First-principles data

| Formula | Space group | System | Functional | Mean outward shift of the defect site's first shell of neighbours [Å] | Largest shift of a host atom [Å] |
|---|---|---|---|---|---|
| potassium lanthanum iron oxide KLaFe2O6 | P4/mmm | neutral vacant K site (VK), 40-atom supercell | r2SCAN | 0.013 | 0.033 |
| manganese palladium phosphide MnPdP | P-62m | neutral vacant Mn site (VMn), 27-atom supercell | PBEsol | -0.046 | 0.170 |
| Zr2WMoS8 | Pm | neutral S vacancy (site 6 of 8), 24-atom cell | r2SCAN+D3(BJ) | 0.149 | 0.384 |
| Pt4Ag | R-3m | neutral Pt vacancy (next to 3 Ag and 9 Pt), 35-atom cell | r2SCAN | -0.051 | 0.088 |
| CaCu4In8 intermetallic | C2/m | neutral Cu-on-In antisite defect (CuIn) (10-fold site), 26-atom supercell | r2SCAN | -0.136 | 0.349 |
| hafnium indium telluride Hf4InTe8 | R-3m | neutral vacant Hf site (VHf) (site 2 of 2), 26-atom supercell | r2SCAN | -0.002 | 0.294 |
| Pd13Ag3 intermetallic | Amm2 | neutral vacant Pd site (VPd) (site 4 of 7), 32-atom supercell | r2SCAN | -0.040 | 0.079 |
| KAuCdSe2 | P-1 | neutral Se vacancy, 30-atom cell | r2SCAN | -0.257 | 0.464 |
| Fe3Co2Ni7 intermetallic | Amm2 | neutral vacant Co site (VCo), 24-atom supercell | PBEsol | -0.023 | 0.066 |
| barium vanadium tin fluoride BaVSnF6 | P1 | neutral vacant F site (Va_F) (site 5 of 6), 27-atom supercell | PBEsol | -0.407 | 0.663 |
| yttrium nickel germanide Y3Ni7Ge4 | C2/m | neutral vacant Y site (VY) (site 2 of 2), 28-atom supercell | r2SCAN | -0.039 | 0.212 |
| FrNa2P | Pmmn | neutral Fr vacancy, 32-atom cell | r2SCAN | -0.065 | 0.192 |